According to r2SCAN+rVV10, Zn$_3$Sb$_2$P$_4$ (space group P2$_1$) has a density of 4.48 g/cm³, an energy above competing phases of 56 meV/atom and a cohesive energy of 2.93 eV/atom.

According to r2SCAN, SnGe5Si (space group C2) has a density of 5.07 g/cm³, an energy above competing phases of 29 meV/atom and a cohesive energy of 3.87 eV/atom.